At the Boltzmann equation in r2SCAN, with Se's mass set to 32.1 level, ZnBe3Se4 [R3m] (temperature: 300, mass of: Se, mass: 32.1) shows a share of κ_lat due to interband phonon tunnelling at room temperature (r2SCAN, Boltzmann equation, mass substitution on one element) of 1.03 %, a four-phonon scattering fraction for heat-carrying modes at room temperature from the Boltzmann transport equation with r2SCAN and an altered atomic mass for one element of 6.8 %, a mean free path Λ_50 at which the normalized cumulative κ_lat reaches 0.5 (r²SCAN BTE, one element's mass modified, T = 300 K) of 95.4 nm, a κ_ph,a (300 K, r2SCAN BTE, modified mass for one atomic species) of 32.18 W/(m K), a r2SCAN lattice thermal conductivity κ_lat in the b direction at room temperature from the Boltzmann transport equation with one element's mass altered of 32.18 W/(m K) and a phonon thermal conductivity in the c direction at room temperature from the BTE with r2SCAN force constants and one element assigned a different mass of 15.61 W/(m K). At the Boltzmann equation in r2SCAN, with Hg's mass set to 112.4 level, HgZn2S3 [Cc, no. 9] (temperature: 300, mass of: Hg, mass: 112.4) shows a share of κ_lat due to interband phonon tunnelling at room temperature (r2SCAN, Boltzmann equation, mass substitution on one element) of 5.12 %, a four-phonon scattering fraction for heat-carrying modes at room temperature from the Boltzmann transport equation with r2SCAN and an altered atomic mass for one element of 25.4 %, a mean free path Λ_50 at which the normalized cumulative κ_lat reaches 0.5 (r²SCAN BTE, one element's mass modified, T = 300 K) of 79.2 nm, a κ_ph,a (300 K, r2SCAN BTE, modified mass for one atomic species) of 2.97 W/(m K), a r2SCAN lattice thermal conductivity κ_lat in the b direction at room temperature from the Boltzmann transport equation with one element's mass altered of 2.63 W/(m K) and a phonon thermal conductivity in the c direction at room temperature from the BTE with r2SCAN force constants and one element assigned a different mass of 3.24 W/(m K). According to Boltzmann equation in r2SCAN+rVV10, with Y's mass set to 45, LaY3S6 [P21/m, no. 11] (temperature: 300, mass of: Y, mass: 45.0) has a share of κ_lat due to interband phonon tunnelling at room temperature (r2SCAN, Boltzmann equation, mass substitution on one element) of 7.91 %, a four-phonon scattering fraction for heat-carrying modes at room temperature from the Boltzmann transport equation with r2SCAN and an altered atomic mass for one element of 4.1 %, a mean free path Λ_50 at which the normalized cumulative κ_lat reaches 0.5 (r²SCAN BTE, one element's mass modified, T = 300 K) of 25.3 nm, a κ_ph,a (300 K, r2SCAN BTE, modified mass for one atomic species) of 2.75 W/(m K), a r2SCAN lattice thermal conductivity κ_lat in the b direction at room temperature from the Boltzmann transport equation with one element's mass altered of 5.40 W/(m K) and a phonon thermal conductivity in the c direction at room temperature from the BTE with r2SCAN force constants and one element assigned a different mass of 3.64 W/(m K). According to Boltzmann equation in r2SCAN, with Se's mass set to 32.1, Zn5SeS4 [I-4] (temperature: 300, mass of: Se, mass: 32.1) has a share of κ_lat due to interband phonon tunnelling at room temperature (r2SCAN, Boltzmann equation, mass substitution on one element) of 0.73 %, a four-phonon scattering fraction for heat-carrying modes at room temperature from the Boltzmann transport equation with r2SCAN and an altered atomic mass for one element of 18.9 %, a mean free path Λ_50 at which the normalized cumulative κ_lat reaches 0.5 (r²SCAN BTE, one element's mass modified, T = 300 K) of 325.3 nm, a κ_ph,a (300 K, r2SCAN BTE, modified mass for one atomic species) of 33.77 W/(m K), a r2SCAN lattice thermal conductivity κ_lat in the b direction at room temperature from the Boltzmann transport equation with one element's mass altered of 33.77 W/(m K) and a phonon thermal conductivity in the c direction at room temperature from the BTE with r2SCAN force constants and one element assigned a different mass of 31.50 W/(m K). According to Boltzmann equation in r2SCAN, with Ta's mass set to 92.9, AlTaO4 [C2/m, no. 12] (temperature: 300, mass of: Ta, mass: 92.9) has a share of κ_lat due to interband phonon tunnelling at room temperature (r2SCAN, Boltzmann equation, mass substitution on one element) of 2.05 %, a four-phonon scattering fraction for heat-carrying modes at room temperature from the Boltzmann transport equation with r2SCAN and an altered atomic mass for one element of 3.0 %, a mean free path Λ_50 at which the normalized cumulative κ_lat reaches 0.5 (r²SCAN BTE, one element's mass modified, T = 300 K) of 92.3 nm, a κ_ph,a (300 K, r2SCAN BTE, modified mass for one atomic species) of 16.37 W/(m K), a r2SCAN lattice thermal conductivity κ_lat in the b direction at room temperature from the Boltzmann transport equation with one element's mass altered of 22.43 W/(m K) and a phonon thermal conductivity in the c direction at room temperature from the BTE with r2SCAN force constants and one element assigned a different mass of 16.89 W/(m K). According to Boltzmann equation in r2SCAN, with Ca's mass set to 24.3, Ca4SeS3 [Pm-3m] (temperature: 300, grain: 20, mass of: Ca, mass: 24.3) has a share of κ_lat due to interband phonon tunnelling at room temperature (r2SCAN, Boltzmann equation, mass substitution on one element) of 1.71 %, a four-phonon scattering fraction for heat-carrying modes at room temperature from the Boltzmann transport equation with r2SCAN and an altered atomic mass for one element of 10.3 %, a mean free path Λ_50 at which the normalized cumulative κ_lat reaches 0.5 (r²SCAN BTE, one element's mass modified, T = 300 K) of 53.1 nm, a κ_ph,a (300 K, r2SCAN BTE, modified mass for one atomic species) of 16.19 W/(m K), a r2SCAN lattice thermal conductivity κ_lat in the b direction at room temperature from the Boltzmann transport equation with one element's mass altered of 16.19 W/(m K) and a phonon thermal conductivity in the c direction at room temperature from the BTE with r2SCAN force constants and one element assigned a different mass of 16.19 W/(m K). At the Boltzmann equation in r2SCAN, with Pd's mass set to 28.1 level, K2PdAs2 [Cmcm, no. 63] (temperature: 300, mass of: Pd, mass: 28.1) shows a share of κ_lat due to interband phonon tunnelling at room temperature (r2SCAN, Boltzmann equation, mass substitution on one element) of 12.00 %, a four-phonon scattering fraction for heat-carrying modes at room temperature from the Boltzmann transport equation with r2SCAN and an altered atomic mass for one element of 14.0 %, a mean free path Λ_50 at which the normalized cumulative κ_lat reaches 0.5 (r²SCAN BTE, one element's mass modified, T = 300 K) of 9.3 nm, a κ_ph,a (300 K, r2SCAN BTE, modified mass for one atomic species) of 0.75 W/(m K), a r2SCAN lattice thermal conductivity κ_lat in the b direction at room temperature from the Boltzmann transport equation with one element's mass altered of 0.78 W/(m K) and a phonon thermal conductivity in the c direction at room temperature from the BTE with r2SCAN force constants and one element assigned a different mass of 1.30 W/(m K). According to Boltzmann equation in r2SCAN, with Al's mass set to 69.7, ZnAlON [Pmc21, no. 26] (temperature: 300, mass of: Al, mass: 69.7) has a share of κ_lat due to interband phonon tunnelling at room temperature (r2SCAN, Boltzmann equation, mass substitution on one element) of 0.36 %, a four-phonon scattering fraction for heat-carrying modes at room temperature from the Boltzmann transport equation with r2SCAN and an altered atomic mass for one element of 6.8 %, a mean free path Λ_50 at which the normalized cumulative κ_lat reaches 0.5 (r²SCAN BTE, one element's mass modified, T = 300 K) of 175.7 nm, a κ_ph,a (300 K, r2SCAN BTE, modified mass for one atomic species) of 40.36 W/(m K), a r2SCAN lattice thermal conductivity κ_lat in the b direction at room temperature from the Boltzmann transport equation with one element's mass altered of 26.49 W/(m K) and a phonon thermal conductivity in the c direction at room temperature from the BTE with r2SCAN force constants and one element assigned a different mass of 31.00 W/(m K).